Calculated properties

r2SCAN molecular dynamics gives one impact of a neutral 50 eV Ar atom on adsorbate-free TiN(100) (incident at 75° from the normal, on a line that passes 1.24 Å from N at the top and 1.97 Å from Ti 0.2 Å below the top, slab at 0 K, depths below the host's highest atom, negative above it) (remark: one trajectory, not a mean) an Ek(slab) after 153.2 fs of 2.77 eV and an Ek(slab) after 194.8 fs of 2.18 eV. r2SCAN molecular dynamics predicts that one impact of a neutral 50 eV Ar atom on (2×1) O overlayer of 0.5 ML coverage on Mo(110), O in threefold hollows (incident at 55° from the normal, on a line that passes 1.28 Å from O 1.1 Å above the top and 1.56 Å from Mo at the top, slab at 0 K, depths below the host's highest atom, negative above it) (remark: one trajectory, not a mean) has an Ek(slab) after 0.8 fs of 0.00 eV, an Ek(slab) after 5 fs of 0.00 eV, an Ek(slab) after 9.2 fs of 0.00 eV, an Ek(slab) after 13.4 fs of 0.08 eV, an Ek(slab) after 17.7 fs of 0.97 eV and an Ek(slab) after 22.1 fs of 3.56 eV. r2SCAN molecular dynamics predicts that one impact of a neutral 50 eV Ar atom on uncovered (-111) face of HfO2 in the monoclinic phase (incidence angle 30° to the normal, impact parameters 0.55 Å (Hf, 1.2 Å below the top) and 1.68 Å (O, 0.6 Å below the top), 0 K, depth zero at the highest host atom, positive inward, negative outward) (remark: one trajectory, not a mean) has an Ek(slab) after 102.5 fs of 10.47 eV and an Ek(slab) after 311 fs of 8.18 eV. r2SCAN molecular dynamics predicts that one impact of a neutral 25 eV Xe atom on (2×1)-reconstructed silicon (100) surface with one bromine atom bonded to each dimer atom (straight down the normal, aimed 0.93 Å off the Br atom sitting 2.1 Å above the top and 0.70 Å off the Si atom at the top, slab at 0 K, depth measured downward from the host's highest atom, negative above) (remark: one trajectory, not a mean) has an Ek(slab) after 65 fs of 14.53 eV, an Ek(slab) after 85.4 fs of 15.12 eV, an Ek(slab) after 139.3 fs of 10.27 eV, an Ek(slab) after 223.3 fs of 8.04 eV, an Ek(slab) after 301.3 fs of 5.65 eV and an Ek(slab) after 367.3 fs of 5.66 eV. r2SCAN molecular dynamics gives one impact of a neutral 25 eV Ar atom on α-quartz SiO2(0001) (9.7 geminal silanols per nm²) with 6.3 OH per nm² replaced by Cl (projectile launched perpendicular to the surface, aimed to miss chlorine at height 0.7 Å by 1.52 Å and oxygen at depth 2.2 Å by 1.33 Å, 0 K substrate, negative depths lie above the highest host atom) (remark: one trajectory, not a mean) an Ek(slab) after 478.9 fs of 4.32 eV, an Ek(slab) after 519.4 fs of 3.57 eV and an Ek(slab) after 559.9 fs of 3.40 eV.